## HfTi2Cr2N5 (R-3m)
r²SCAN results
remark: not the ground state; doubtful
spin polarization near the Fermi level: -22.03 %

## V2Sn3S6Se4 (P3m1), +1% uniaxial strain along [11-20]
rev-vdW-DF2 results
spin polarization near the Fermi level: 67.84 %
highest spin moment of any atom: 1.194 Bohr magnetons
elastic strain energy: 0.439 meV/atom
axial stress under uniaxial loading (tensile positive): 0.830 GPa